Mo2SeTe3 (Imm2) (+1% biaxial strain in the (010) plane) was studied in rev-vdW-DF2, where its longest center-to-vertex distance in the Te coordination polyhedron equals 2.750 angstrom and its εzz (z normal to the (010) plane) equals -0.547 %. InGaTe2 (I222, orthorhombic) was studied in GGA-PBE, where its longest center-to-vertex distance in the Te coordination polyhedron equals 2.849 angstrom. In3GaTe2Se2 (F222, orthorhombic) ((100) biaxial strain, ε = +1%) was studied in GGA-PBE, where its longest center-to-vertex distance in the Te coordination polyhedron equals 2.840 angstrom and its εzz (z normal to the (100) plane) equals -0.418 %. Mo4S4SeTe3 (Cm, monoclinic) ((100) biaxial strain, ε = +0.8%) was studied in PBE+D3(BJ), where its longest center-to-vertex distance in the Te coordination polyhedron equals 2.716 angstrom and its εzz (z normal to the (100) plane) equals -0.338 %.